compound, space group, system, method, ionization potential (IP) [eV], observed
chalcostibite copper antimony disulfide(100) surface, Pnma, 6.0 Å film, DFT-r2SCAN, 5.06, CuSbS2 (Pnma): ionisation energy 4.98 eV (XPS)